1. a-In–Ga–Zn–O with cation ratio In:Ga:Zn = 1:2:1, O atom (bonded to 1 In and 2 Ga at 1.85 to 2.06 Å), undefected host, quenched structure no. 6: LAK on r2SCAN geometries (remark: such values missed their lab check; a learned potential made the glass) ¹⁷O quadrupolar coupling constant C_Q 5.41 MHz
2. Ti–O bond cleavage in Ti(OH)3-OTi(OH)3 (a cluster model of TiO2) by H2PO4⁻ in aqueous solution, 3 added explicit waters, c(etchant) = 1 mol/L, via initial addition of the new group to the metal: PBE0-D3(BJ)/SMD//B3LYP-D4 (remark: this method missed its lab check; includes the metal's uptake of water; the metal may hold too few waters; forms with a further bridge, which can be much lower, were left out) Gibbs free energy of the reactant complex relative to the separated reactants at 25 °C -0.6 kJ/mol, relative Gibbs energy ΔG of the intermediate (bond uncleaved, incoming non-water group bound to the metal, 25 °C, separated reactants as zero) -31.9 kJ/mol, Gibbs free energy of TS2 (Ti–O bond cleavage) relative to the separated reactants at 25 °C 19.6 kJ/mol, G_rel of the product complex (25 °C, reference: infinitely separated reactants) 2.6 kJ/mol
3. monoclinic (P21/c) HfO2 with uncompensated vacancies on 3.12% of the O sites, clamped to the polar phase's (111) plane at 0% biaxial strain, in its own lowest orientation, Hf32O62 cell: HSE06 on r2SCAN+rVV10 geometries (remark: not checked against measurements; the monoclinic phase is strongly distorted) energy above the polar Pca2_1 film 16.0 meV per formula unit
4. dissociative electron attachment to gas-phase FeH(CO)3 producing FeH(CO)2⁻ and CO: CCSD(T)//ωB97X-D3(BJ) (remark: not checked against measurements; some of this molecule's thresholds have a large triples correction) thermochemical threshold at 0 K -0.01 eV
5. bare AlN(10-10), ordered monolayer of the phosphonic acid C4H11O3P (R-PO(OH)2 → RPO3H* + H*, R = butyl, H* on a surface anion), 4.32 molecules per nm², 2 per cell: rev-vdW-DF2 (remark: this kind of calculation missed its lab check; such changes were mostly too negative; protons moved, so the layer isn't quite the equation's product; the molecules pull a cation off the surface, and may etch it) Φ_coated − Φ_uncoated (step in E_vac at zero band bending) -0.77 eV
6. zb-ZnO:Li,B with Li on 25% and B on 25% of cation sites, no applied stress, one SQS realization with cell contents Zn24Li12B12O48: HSE06 on r2SCAN+rVV10 geometries (remark: this method missed its lab check) computed band-gap energy (counting any defect levels) 3.22 eV
7. GaN, Mo in an interstitial position, charge +3, spin 3/2, about Cs symmetry, nucleus: Ga with 4 N at 1.93 to 2.00 Å, 3.68 Å from the atom with the most spin, mean of 2 alike: DD-PBE0 on HSE06 geometries e²qQ/h for ⁶⁹Ga 15.5 MHz, net unpaired spin inside the atomic Voronoi polyhedron 0.009 electrons
8. the gas-phase ligand exchange TiH2Br2 + BH3 → TiH3Br + BH2Br: ωB97X-D3(BJ) Ti-H bond length in the first product (bond formed by the reaction) 1.68 Å, Mayer bond order (MBO) of the newly formed Ti–H bond in the first product 0.97, net atomic charge of Ti in the first product by Hirshfeld partitioning 0.49 e, length of the new boron–bromine bond in the second reaction product 1.89 Å, B–Br Mayer bond order in the second product (new bond) 1.34, Hirshfeld atomic charge of B in the second reaction product 0.15 e
9. GaP, Ga monovacancy neighboring a N atom occupying a P lattice site, charge -2, spin 1/2, about C1 symmetry, nucleus: P with 3 Ga at 2.33 to 2.37 Å, 3.44 Å from the atom with the most spin: PBEsol on HSE06 geometries net unpaired spin inside the atomic Voronoi polyhedron 0.233 electrons
10. WSi2 (I4/mmm), V on Si's site: DFT (r2SCAN) Bader charge on V 0.96 e, local magnetic moment on V 0 μB, defect relaxation volume 3.3 Å³, nearest V–Si separation 2.57 Å, nearest V–W separation 2.61 Å
11. amorphous indium-zinc oxide (1:1 In:Zn), O atom (bonded to 3 In; 3.16 Å from the defect) at interstitial H (charge -1; as a hydroxyl; nearest metals Zn at 2.5 Å, Zn at 2.5 Å, In at 2.6 Å, In at 2.9 Å and In at 3.1 Å): HSE06 on r2SCAN geometries (remark: such values missed their lab check; a learned potential made the glass; it may ionize in a larger cell; metals trap two of the electrons, and in HSE06 such forms are almost never as stable as charge +1; includes a lasting rearrangement of the glass) ¹⁷O quadrupolar coupling constant C_Q 4.91 MHz
12. bare Cu2O(111), C atom (in C8H21N2Si; bonded to 3 H and C; one of 5 alike) of reacted SiH2(NHtBu)2 (split into C8H21N2Si (on Cu and O) and OH (with O from the slab, with no bond to the surface)), coverage 0.81 per nm²: PBEsol ΔSCF on r2SCAN+rVV10 geometries (remark: not checked against measurements; another termination may be more stable; the surface is metastable, as it has a lower form; includes a rearrangement of the slab; other products may be lower) core-level C 1s binding-energy shift (relative to C bonded to 3 H and C in gaseous SiH2(NHtBu)2) -0.49 eV